Calculated properties

Crystal; Symmetry; Case; Theory; Remark; Largest on-site spin moment [μB]; Density of states N(E) averaged over approximately EF ± 0.2 eV [states/eV per atom]; Spin polarization near EF [%]
CuNiO2(100); C2/m, monoclinic; d_slab = 7.2 Å; r2SCAN; doubtful; 1.559; 0.299; -32.74